Computed values

| compound | system | functional | remark | shift of the valence band edge on doping (aligned at the host's cores) [eV] | spectral weight kept by the valence band edge [%] | share of the valence band edge on As [%] | shift of the conduction band edge on doping (aligned at the host's cores) [eV] | spectral weight kept by the conduction band edge [%] | share of the conduction band edge on As [%] |
|---|---|---|---|---|---|---|---|---|---|
| As-doped 3C-SiC (F-43m) with 6.25% of the Si sites substituted (3.0×10²¹ cm⁻³) | periodically repeated neutral dopants, lattice constants fixed at the undoped r2SCAN values, no SOC | HSE06 on r2SCAN geometries | not checked against measurements | -0.103 | 99 | 1.4 | -0.177 | 99 | 6.4 |